Task: estimate the GGA-PBEsol result for ZrNb2Mo2 (Cmcm).
Answer: incompressibility 184 GPa

Q: What does PET-MAD-S 1.6 (machine-learned potential) give for SrPb2Se3 (Immm)?
A: The incompressibility is 49 GPa.

Task: estimate the GGA-PBEsol result for PdPtCuAl (Fmmm).
Answer: incompressibility 201 GPa

Task: estimate the GGA-PBEsol result for Rb2MgCl2Br2 (I4/mmm).
Answer: incompressibility 21 GPa

Task: estimate the GGA-PBEsol result for Cu2HfS2Se (C2/m).
Answer: incompressibility 54 GPa

Q: What does PET-OMAD-S (machine-learned potential) give for La2PSe (C2/c)?
A: The incompressibility is 67 GPa.

Q: What does GGA-PBEsol give for Mg2YAu (Cmcm)?
A: The incompressibility is 65 GPa.

Task: estimate the GGA-PBEsol result for SrCuCo2F8 (Cmmm).
Answer: incompressibility 82 GPa

Q: What does PET-MAD-S 1.6 (machine-learned potential) give for RbAuS2 (P4/mbm)?
A: The incompressibility is 29 GPa.

Q: What does GGA-PBEsol give for MgZrTiO5 (Cmc21)?
A: The incompressibility is 152 GPa.

Q: What does r²SCAN give for GdPd2Si3 (P6/mmm)?
A: The incompressibility is 136 GPa.

Q: What does PET-MAD-S 1.6 (machine-learned potential) give for LaY5AsP5 (P1)?
A: The incompressibility is 79 GPa.

Task: estimate the GGA-PBEsol result for CaMg3Cu3 (P63/m).
Answer: incompressibility 42 GPa

Q: What does PET-OMat-S (machine-learned potential) give for PdAu2Ag5 (Pbam)?
A: The incompressibility is 104 GPa.

Q: What does HISS give for Sr5Ca (P-62m)?
A: The incompressibility is 12 GPa.

Q: What does DFT-LDA give for AsSeCl (P63mc)?
A: The incompressibility is 34 GPa.